Computed values

AuO2 (space group P4_2/mnm) by DFT (r2SCAN) → energy of formation 0.1 eV/atom
CoGeTa4 (space group I422) by DFT (r2SCAN) → energy of formation -0.3 eV/atom